* AlScCs2Te4 (C2): r2SCAN+D3(BJ)-ATM formation energy -1.21 eV per atom
* Ge6Se5Te (C2/m): PET-OMAD-S (machine-learned potential) formation energy -0.21 eV per atom
* GaBP2 (P3m1): DFT (r2SCAN) formation energy -0.23 eV per atom
* ordered HgS0.25Se0.25Te0.5 (P-42m): PET-MAD-S 1.6 (machine-learned potential) formation energy -0.21 eV per atom